Simulation summary

We ran MACE-MPA-0 (machine-learned potential) on KAl2NbO6 (potassium aluminum niobium oxide) in R3 and found that its wavenumber of the lowest-lying optical phonon at the Brillouin zone centre (negative if imaginary) is 166.7 cm⁻¹.